First-principles data

With r2SCAN+rVV10, we obtain for the band of the rock of NH2 bonded to Si (one mode per cell) at the reacting site after the step N-H* + SiMe3(NMe2) → N-SiMe3* + HNMe2 on (10-10)-oriented β-Si₃N₄ with 4.5 NH₂ and 4.5 NH surface species per nm² (cell area 1.3 nm²) (remark: not checked against measurements; the product may have lower forms) an integrated IR absorption intensity per cell, polarised along the surface normal of 8.0 km/mol. With rev-vdW-DF2, we obtain for the band of the Mo-N stretch of NH bonded to Mo and N (one mode per cell) at the reacting site after the step O-MoCl4* + N2H4 → O-MoCl3(NHNH2)* + HCl (earlier: MoCl5 binds at O-H and loses Cl as HCl) on hydroxylated α-cristobalite SiO₂(101) (single silanols, 4.9 OH/nm²) (cell area 1.6 nm²) (remark: not checked against measurements; the product may have lower forms) an integrated IR absorption intensity per cell, polarised along the surface normal of 0.0 km/mol. Calculations on the band of the umbrella of CH3 bonded to C (mixed with the antisymmetric deformation of CH3 bonded to C; the lower in wavenumber of 2 such; one mode per cell) at the reacting site before the step Et* → CH2=CH2* + H* (earlier: Et is adsorbed alone) on bare (110)-oriented Mo (cell area 1.1 nm²) with DFT (PBEsol) (remark: not checked against measurements) yield an integrated IR absorption intensity per cell, polarised along the surface normal of 6.4 km/mol. Calculations on the band of the antisymmetric C-H stretch of CH3 bonded to Al (2 modes per cell) at the reacting site before the step O-AlMe(OiPr)* + H2O → O-Al(OH)(OiPr)* + CH4 (earlier: AlMe2(OiPr) monomer binds at O-H and loses Me as CH4) on amorphous InGaZnO₄ surface with 6.9 OH groups per nm² (cell area 1.2 nm²) with r2SCAN+rVV10 (remark: not checked against measurements; one small patch, and a learned potential made the glass) yield an integrated IR absorption intensity per cell, polarised along the surface normal of 1.1 km/mol. Calculations on the band of the O-H stretch of weakly hydrogen-bonded OH bonded to two Hf (the lower in wavenumber of 2 such; one mode per cell) at the reacting site before the step O-H* + O-HfCl3* → (O)2HfCl2* + HCl (earlier: HfCl4 binds at O-H and loses Cl as HCl) on amorphous HfO₂ surface with 6.7 OH groups per nm² (cell area 1.2 nm²) with DFT (PBEsol) (remark: not checked against measurements; one small patch, and a learned potential made the glass) yield an integrated IR absorption intensity per cell, polarised along the surface normal of 110 km/mol. With r2SCAN+rVV10, we obtain for the band of the wag of SiH2 bonded to two Ge (one mode per cell) at the reacting site before the step SiH2* → SiH* + H* (bridging neighbouring atoms of two dimers in one row (Ge and Ge)) on otherwise clean Si(001)-2×1 whose top layer is Ge (cell area 2.4 nm²) (remark: not checked against measurements) an integrated IR absorption intensity per cell, polarised along the surface normal of 0.0 km/mol.